formula & symmetry & system & lab value & functional & result \\
\hline
tetragonal intermetallic Fe2Co3 (105) & No. 139 & - & - & r2SCAN & r2SCAN molecular adsorption energy of H2O -0.51 eV \\
orthorhombic Cu8Cd4Sn3TaTe8Se8 & No. 44 & - & - & r2SCAN+rVV10 & G-modulus 19 GPa; elastic modulus 51 GPa \\
TiTe3 & P21/m & (101) surface & - & r2SCAN+D4 & workfunction 4.59 eV \\
chalcopyrite CuGaSe2 & - & - & formation enthalpy = -316.6 kJ/mol & r2SCAN & formation energy -0.57 eV/atom \\